First-principles data

With rev-vdW-DF2, we obtain for gallium at the zinc position in HfZrZn4 (space group F-43m) (on 1 of 16 sublattice sites) (remark: doubtful: it includes the strain energy of another functional's geometry) a substitutional energy of -0.47 eV.

With DFT-HSE06, we obtain for Pt4SeS3O16 (space group Imm2) (remark: doubtful: the cell and its end members may not have kept one structure) an enthalpy of mixing ΔH_mix from the Cmcm end members PtSeO4 and PtSO4 of 1.845 meV per atom.

With r²SCAN0, we obtain for Zr3Ni4BiAsSb2 (space group I222) (remark: doubtful: it includes the strain energy of another functional's geometry) an enthalpy of mixing ΔH_mix from the I-42m end members Zr3Ni4Bi2Sb2 and Zr3Ni4As2Sb2 of 11.40 meV per atom.

Calculations on the (001) Ta10Nb surface (space group C2/m) (14.2 Å thick film) with HSE12s yield a work function φ of 3.72 eV.

Calculations on Ba2SrIn2As3P (space group Cm) with DFT-PBEsol yield an atomic volume of 28.6 Å³ per atom.

Calculations on the (001) HfVO4 surface (space group P21/c) (9.7 Å thick film) with DFT-PBEsol yield a calculated VBM–CBM gap of 0.00 eV.

Calculations on a neutral neon interstitial in YZn2Al2 (space group I4/mmm) (25-site supercell) with vdW-DF3-opt2 yield a near-Fermi-level density of states (DOS, window half-width ≈ 0.4 eV) of 0.282 states/eV per atom.

Calculations on the (110) Pd5Ag2 surface (space group C2/c) (9.0 Å thick film) with DFT (LDA) yield a work function φ of 4.96 eV.

Calculations on lead at the sodium position in Rb2Na2ThO4 (space group C2/m) (on 1 of 6 sublattice sites) with r²SCAN+rVV10 yield a total magnetic moment per cell of 1 μ_B and a largest on-site spin moment of 0.026 μ_B.

With DFT-r2SCAN, we obtain for YScPd2Ga2 (space group P-3m1) an a-axis lattice constant of 4.415 Å, a c of 6.625 Å, a density ρ of 7.217 g/cc, a mean nearest-neighbor separation of 2.713 Å and a shortest interatomic contact of 2.549 Å.

Calculations on Cu7IrAl8O16 (space group C2/m) (pair in the close arrangement) with Hartree-Fock yield a total magnetic moment per cell of 2 μ_B.

Calculations on InGa7Te3Se5 (space group P3m1) with SG4 yield a calculated widest DOS gap near the Fermi level E_F of 0.295 eV and a calculated energy gap between occupied and unoccupied states of 0.295 eV.